First-principles data

With HSE12s, we obtain for HfMo₃S₆Te₂ (P3m1) a calculated band gap of 0.00 eV.